Crystal	Space group	System	Method	Remark	Result
interfacial Si dangling bond with two Si and one O neighbours at SiO2 on Si0.75Ge0.25(001) coherently strained to Si	-	0.7 Å into the Si0.75Ge0.25 from interface 2, total charge 0, reaction: Si-F → bare Si + F in a nearby bond	RPBE	one path at one site in one model; a lower spin state wasn't relaxed; not checked against measurements	forward reaction barrier 2.68 eV; backward barrier 0.73 eV
As dangling bond (backed by three Ga) with added OH near the interface of HfO2 on GaAs(110)	-	1.1 Å into the GaAs from interface 2, lower (110) face of GaAs against HfO2	HSE06	one site in one model; one charge is only metastable; a lower structure may be missing; the passivant also bonds to other atoms; the passivant doesn't stay bonded at the defect; the defect moves or rebonds away from this site; its depth differs with its charge; this method missed its lab check	0/-1 trap level above the GaAs valence band edge -0.32 eV
amorphous phase of In-Ga-Zn-O with 2:1:2 cation stoichiometry	-	O atom (neighbours Zn at 1.95 Å (which has 4 O), Ga at 2.15 Å (5 O), In at 2.18 Å (6 O), In at 2.24 Å (6 O); 3.5 Å from the defect) at an O vacancy (charge 0; the missing O was bonded to 2 Ga and 1 Zn; nearest metals Ga at 1.3 Å, Zn at 1.9 Å, Ga at 2.7 Å, Zn at 2.8 Å and In at 3.4 Å), 1 eV broadening applied, energy calibrant: measured ZnO peak	r2SCAN with half a core hole	not checked against measurements; a learned potential made the glass; includes a lasting rearrangement of the glass	oxygen K-edge photoabsorption cross section at peak 1 of 3 1.16 Mb; σ_abs at O K-edge peak 2 of 3 0.86 Mb; O K-edge absorption cross section at the 3rd of 3 peaks 0.82 Mb
α-cristobalite SiO2(101) slab bearing 4.9 single silanols (≡Si-OH) per square nanometer of surface	-	band of the wag of CH2 bonded to C and Ru (the higher in wavenumber of 2 such; one mode per cell) at the reacting site after the step O-H* + Ru(EtCp)(dmpd) → O-Ru(dmpd)* + EtCpH (dmpd = 2,4-dimethylpentadienyl), 1.6 nm² surface cell	PBEsol	not checked against measurements; the product may have lower forms	IR band intensity per simulation cell (electric field along the surface normal) 0.0 km/mol
cubic AlGa3P4	No. 215	phosphorus-site boron (B(P)), ordered alloy, chemical potentials referenced to the elemental phases	rev-vdW-DF2 with HSE06 band edges	not checked against measurements	defect formation enthalpy with the Fermi energy at midgap 2.45 eV; equilibrium charge state for a mid-gap Fermi level -2 e
amorphous Ga-Zn oxide (Ga:Zn = 1:2)	-	Zn atom (bonded to 3 O; to 4 O without the defect; 2.80 Å from the defect) at an O vacancy holding two H (charge +2; as one H on metal and a hydroxyl; the missing O was bonded to 1 Ga and 3 Zn; nearest metals Ga at 1.7 Å, Zn at 2.3 Å, Zn at 2.8 Å, Zn at 3.0 Å and Zn at 3.4 Å)	r2SCAN	such values missed their lab check; a learned potential made the glass	⁶⁷Zn quadrupole coupling constant (C_Q) 49.0 MHz; EFG asymmetry parameter η 0.69
freestanding ZrO2 membrane with (101) faces and 6 cation layers, derived from the tetragonal P42/nmc polymorph	-	Miller indices based on a 3.6 × 3.6 × 5.2 Å unit cell, unpassivated, 2 Nd_Zr + 1 V_O per 45 Å² cell, Nd in the surface cation layer	r2SCAN+rVV10	not checked against measurements	average bond-vector distortion on doping, cation layer 1 counted from the dopant side 0.42 Å; average bond-vector distortion on doping, cation layer 2 counted from the dopant side 0.43 Å; average bond-vector distortion on doping, cation layer 3 counted from the dopant side 0.10 Å; average bond-vector distortion on doping, cation layer 4 counted from the dopant side 0.03 Å; average bond-vector distortion on doping, cation layer 5 counted from the dopant side 0.02 Å; average bond-vector distortion on doping, cation layer 6 counted from the dopant side 0.03 Å
aqueous cleavage of the Si-O bond of Si(SiH3)3-OH (a cluster model of silicon) by F⁻	-	with 3 extra explicit water molecules and 1 M etchant, via an associative route	ωB97M-V/SMD//B3LYP-D4	this method missed its lab check; in ωB97M-V/SMD it lies below a neighboring minimum, so is no barrier from that side	free energy at 25 °C of the transition state TS2 for Si–O cleavage with 2-fold H transfer relative to the reactants at infinite separation 80.4 kJ mol⁻¹
Sr single atom on freestanding 1H-MoS2 (monolayer) with a 21.8° tilt grain boundary of 5-7 dislocation cores and S-S bonds	-	in its adsorbed configuration	r2SCAN+rVV10	the spin state depends on the k-mesh	Hirshfeld spin moment of Sr 0.00 μ_B; net magnetic moment (spin) 2 μ_B
hydroxylated wurtzite ZnO(0001) (5.6 bridging OH/nm²)	-	surface Zn atom (bonded to H and 3 O; 1.1 Å below the adsorbate-free surface's top heavy atom) beside intact adsorbed SiH4, θ = 0.92 nm⁻²	r2SCAN+rVV10	the slab has an unscreened polarization field; at best metastable, as a reacted form is lower; a bond of the surface opens	Zn-H bond distance 1.70 Å; distance from Zn to its nearest bonded O neighbour 2.00 Å; maximum Zn–O bond length 2.11 Å
cubic GaP	-	silicon–silicon complex (Si(Ga)–Si(Ga)), charge +1, spin 1/2, about C2v symmetry, nucleus: P with 2 Si at 2.30 to 2.31 Å and 2 Ga at 2.42 Å, 2.3 Å from the atom with the most spin	HSE06	-	spin density integrated over the atom's Voronoi cell 0.131 electrons; integrated s spin density inside the atomic PAW sphere 0.034 electrons; integrated p spin density inside the atomic PAW sphere 0.013 electrons; d-orbital spin population in the atom's PAW sphere 0.017 electrons
anatase TiO2(001) hydroxylated to 4.7 terminal OH groups/nm²	-	surface O atom (bonded to H and Ti, and to Ga of the adsorbate; donating an H bond to O; 0.1 Å below the adsorbate-free surface's top heavy atom) beside the adsorbed product of the step O-H* + GaMe3 → O-GaMe2* + CH4, θ = 0.78 nm⁻²	PBEsol ΔSCF on r2SCAN+rVV10 geometries	its lab check passed, but had no case like this; the real surface's full reconstruction is left out; the product may have lower forms	O 1s binding energy (referenced to the vacuum level of the adsorbate-free surface, calibrated to one measured line) 536.76 eV; ΔEB(O 1s) relative to the substrate line 1.07 eV
amorphous HfO2 surface at a coverage of 6.7 F atoms per nm²	-	Cl atom (bonded to Si, and to Hf of the surface) of intact adsorbed SiCl4, θ = 0.84 nm⁻²	r2SCAN+rVV10	one small patch, and a learned potential made the glass; the surface is metastable, as it has a lower form; at best metastable, as a reacted form is lower	Cl-Si bond distance 2.06 Å; Cl(adsorbate)-Hf(surface) bond distance 3.03 Å; vertical distance above the highest heavy atom of the adsorbate-free surface -1.1 Å
amorphous ternary oxide containing indium and zinc in a mole ratio of 2 to 1	-	O atom (bonded to 4 In; 3.16 Å from the defect) at interstitial H (charge +1; as a hydroxyl; nearest metals Zn at 2.4 Å, Zn at 2.6 Å, In at 2.7 Å, In at 2.9 Å and In at 2.9 Å)	LAK on r2SCAN geometries	such values missed their lab check; a learned potential made the glass	¹⁷O quadrupolar coupling constant C_Q -2.66 MHz
beta-SiC	-	nitrogen interstitial defect (N(i)), total spin moment of 1 μB in the 0 charge state and 0 μB in the -1 charge state	DD-r2SCAN	-	transition level ε(1−/0) measured from the VBM 2.41 eV; transition level ε(1−/0) measured down from the CBM 0.19 eV
reaction 5 TiI4(g) + 4 SiCl4(g) + 18 H2(g) -> Ti5Si4(s) + 16 HCl(g) + 20 HI(g), per formula unit of Ti5Si4	-	-	RPBE//rev-vdW-DF2	this method missed its lab check, putting depositions too far uphill	electronic energy of reaction 25.92 eV; reaction Gibbs energy at 200 °C with all gaseous species at partial pressures of 1 bar 18.72 eV; reaction Gibbs energy at 300 °C with all gaseous species at partial pressures of 1 bar 17.32 eV; reaction Gibbs energy at 400 °C with all gaseous species at partial pressures of 1 bar 15.95 eV
the aqueous cleavage of the Si-N bond of Si(NHSiH3)(NH2)2-NHSiH3 (a cluster model of silicon nitride) by H2PO4⁻	-	3 further explicit waters, etchant at 1 mol/L, associative path	ωB97M-V/C-PCM//B3LYP-D4	this method missed its lab check	ΔG‡ for Si-N bond cleavage via TS3 measured from the separated reactants at 25 °C 22.8 kJ mol⁻¹; free energy of the product complex with respect to the isolated reactants at 25 °C -18.9 kJ mol⁻¹
V_O–H complex near the o-Hf0.5Zr0.5O2(100)/a-SiO2 interface	-	in orthorhombic Hf0.5Zr0.5O2, 3.0 Å from interface 1	HSE06	one site in one model; includes a wider rearrangement of the stack; this method missed its lab check	ε(0/-1) − E_VBM (orthorhombic Hf0.5Zr0.5O2) 5.05 eV
cubic WN	No. 221	diffusion of interstitial beryllium	optB86b-vdW on r2SCAN geometries	not checked against measurements	migration barrier in all three dimensions 5.90 eV; highest saddle-point energy along the Be diffusion path relative to bulk Be 4.89 eV
Cp-to-CHCHCHCHCH conversion on Pt(111) (both species adsorbed)	-	-	harmonic transition-state theory on optB88-vdW//rev-vdW-DF2	the same calculation in rev-vdW-DF2 missed its lab check on barriers	base-10 logarithm of the forward reaction rate constant in s⁻¹ at 200 °C -2.2; base-10 logarithm of the forward reaction rate constant in s⁻¹ at 300 °C 0.5; base-10 logarithm of the forward reaction rate constant in s⁻¹ at 400 °C 2.4; base-10 logarithm of the reverse reaction rate constant in s⁻¹ at 300 °C 3.9
amorphous phase of In-Ga-Zn-O with 2:1:3 cation stoichiometry	-	O atom (bonded to 2 In and 2 Zn; 3.45 Å from the defect) at interstitial H (charge -1; as a hydroxyl; nearest metals Zn at 2.6 Å, Zn at 2.6 Å, In at 2.6 Å, In at 2.8 Å and In at 2.8 Å)	r2SCAN	not checked against measurements; a learned potential made the glass; it may ionize in a larger cell; metals trap two of the electrons, and in HSE06 such forms are almost never as stable as charge +1; includes a lasting rearrangement of the glass; without the cell's charged background, about 0.2 eV higher per unit of positive charge; with the core hole its sign may differ	initial-state O 1s core-level binding energy shift relative to the O average in the defect-free film 0.22 eV; O 1s binding energy shift in the initial-state approximation, relative to the same atom without the defect 0.11 eV
cubic C	No. 227	platinum substitutional (Pt(C)), charge -1, spin 3/2, about Td symmetry, nucleus: C with 4 C at 1.49 to 1.56 Å, 2.59 Å from the atom with the most spin, mean of 12 alike	HSE06	-	smallest-magnitude principal component of the carbon-13 HFC tensor -0.78 MHz; middle principal component of the carbon-13 HFC tensor (ordered by magnitude) -1.78 MHz; ¹³C hyperfine principal value Azz (largest in magnitude) -2.55 MHz; core contribution to A_iso(¹³C) 0.60 MHz
bare β-Si3N4(0001)	-	band of the C-C stretch of CH3 bonded to C (mixed with the N-C stretch of CH2 bonded to C and N; the 3rd highest in wavenumber of 3 such; one mode per cell) at the reacting site after the step Hf(NEtMe)4 → Hf(NEtMe)3* + NEtMe*, 1.5 nm² cell	r2SCAN+rVV10	the product may have lower forms	mean bond length ⟨r⟩ of the stretching bonds 1.527 Å; bond-projected interatomic force constant in Cartesian coordinates 17.4 eV/Å²; fraction of the band's vibrational character from the assigned motion 37 %
cubic TiC	No. 225	titanium-site rhodium (Rh(Ti))	optB86b-vdW on r2SCAN geometries	not checked against measurements	dissolution energy of Rh with elemental bulk Rh and Ti as reference states 3.74 eV